Simulation summary

| formula | case | method | d(H–I) of the breaking bond [Å] | Mayer bond order of the breaking H–I bond | interatomic distance R(W-I) of the incipient bond [Å] | forming-bond W-I Mayer BO | interatomic distance R(H-O) of the incipient bond [Å] | forming-bond H-O Mayer BO |
|---|---|---|---|---|---|---|---|---|
| WOF4 + HI → W(OH)F4I addition transition state in the gas phase | along the singlet reaction coordinate | ωB97X-D3(BJ) | 1.78 | 0.66 | 2.90 | 0.57 | 1.37 | 0.26 |